We ran r2SCAN meta-GGA on an O atom (bonded to 3 In at 2.12 to 2.15 Å) in a-InGaZnO$_4$ (low density, 5.24 g/cc) (pristine, quenched model 8) (remark: such values missed their lab check; a learned potential made the glass; the sign means little, as η is near 1) and found that its quadrupole coupling C_Q of ¹⁷O is 2.26 MHz and its field-gradient asymmetry η is 0.97.

We ran PBE0-D3(BJ)//ωB97X-D3(BJ) on bond scission in a free GeCl(OH)$_2$ molecule to form GeCl(OH) and OH (remark: not checked against measurements) and found that its bond dissociation energy at 0 K is 2.09 eV.

When a lone Au atom on a free-standing graphene membrane with a divacancy, 4 of its perimeter carbon atoms being replaced by O is calculated with HSE06+rVV10 on r2SCAN+rVV10 geometries (remark: not checked against measurements), the barrier to pass through the sheet from where it lands is 2.60 eV.

When the dissociation of adsorbed CH$_2$CHC(O)CHCHCHCH into adsorbed CH$_2$CHC(O)CHCHCHC and H on Ni(111) is calculated with optB88-vdW//rev-vdW-DF2 (remark: the same calculation in rev-vdW-DF2 missed its lab check; close to its periodic image, so may depend on the cell's size), the activation barrier from the adsorbed reactant is 0.63 eV.

We ran r2SCAN ΔSCF on Sn on Hf's site next to interstitial O in monoclinic HfO2 in P21/c (charge -2, atom: Hf with 8 O at 2.05 to 2.37 Å, 2.1 Å from the defect) (remark: such values missed their lab check, which had only other elements; the frozen core may make Hf's shifts 10 to 20% too large) and found that its core-level Hf 4f binding-energy shift (relative to the perfect crystal) is -0.64 eV, its initial-state part of the Hf 4f shift (relative to the perfect crystal) is -0.57 eV and its final-state (screening) part of the Hf 4f shift (relative to the perfect crystal) is -0.07 eV.

When the $\mathrm{Mg_{Ga}}$–$\mathrm{V_{Ga}}$ pair in wurtzite GaN (charge -1, spin 3/2, about C1 symmetry, nucleus: N with 3 Ga at 1.93 to 1.94 Å, 3.6 Å from the atom with the most spin) is calculated with HSE06 hybrid DFT, the isotropic ¹⁴N hyperfine coupling a is 12.0 MHz, the axial ¹⁴N hyperfine coupling b (A∥ = a + 2b) is 12.5 MHz, the quadrupole coupling eQVzz/h of ¹⁴N is 4.06 MHz, the field-gradient asymmetry η is 0.04, the net spin on the atom (in its Voronoi cell) is 0.828 electrons and the net s spin on the atom (in its PAW sphere) is 0.023 electrons.

We ran ωB97M-V//ωB97X-D3(BJ) on the gas-phase dissociation P(OEt)⁻ → P⁻ + OEt (remark: not checked against measurements; a structure keeps a stray imaginary mode) and found that its dissociation energy at 0 K is 3.22 eV.

We ran B3LYP-D4/C-PCM with 12 explicit outer waters on [Hf(NO$_3$)(OH)(H$_2$O)$_5$]2+ (solvent: water) (dodecahedral, singlet, ligand bound by 2 O; ligand, in any protonation state: nitrate) and found that its mean bond length from Hf to the ligand's O is 2.354 Å, its mean bond length from Hf to hydroxide is 2.034 Å, its mean bond length from Hf to water is 2.228 Å, its number of hydrogen bonds donated to the outer waters is 9 and its number of hydrogen bonds accepted from the outer waters is 2.

When SrMg in #221 (r2SCAN-relaxed structure) is calculated with HSE06 + Boltzmann transport with a constant mean free path (remark: not checked against measurements), the transverse orbital magnetoresistance Δρ/ρ (averaged over three axes, with field times mean free path at 100 T nm) is 1.8 %, the transverse orbital magnetoresistance Δρ/ρ (averaged over three axes, with field times mean free path at 1000 T nm) is 34 %, the longitudinal orbital magnetoresistance Δρ/ρ (averaged over three axes, with field times mean free path at 100 T nm) is 0.39 % and the longitudinal orbital magnetoresistance Δρ/ρ (averaged over three axes, with field times mean free path at 1000 T nm) is 6.1 %.

When gaseous GaMe2I is calculated with PBE0-D3(BJ), the Ga-C distance (centre to ligand) is 1.945 Å, the Ga-I distance (centre to ligand) is 2.520 Å, the intrinsic atomic orbital charge on the central Ga is 0.76 e and the Bader charge on the central Ga is 1.25 e.

When a surface Al atom (bonded to 6 Ru and 4 Al, and to W of the adsorbate; 0.1 Å below the adsorbate-free surface's top heavy atom; one of 2 alike) beside reacted WCl5 (split into Cl3W (on Al and Ru) and 2 × Cl (on Al and Ru)) on clean RuAl(110) surface (surface coverage 1.00 nm⁻²) is calculated with PBEsol ΔSCF on r2SCAN+rVV10 geometries (remark: its lab check passed, but had no case like this; its calibration, in a metal, may not carry over; other products may be lower), the core-level Al 2p3/2 binding energy (from the Fermi level, calibrated to one measured line) is 71.99 eV.

We ran PBE0-D3(BJ)//ωB97X-D3(BJ) on the gas-phase formation of TaHF$_4$ and AlH$_2$F from TaF$_5$ and AlH$_3$ via ligand exchange (remark: not checked against measurements) and found that its reaction enthalpy at 298 K is -14.9 kJ/mol.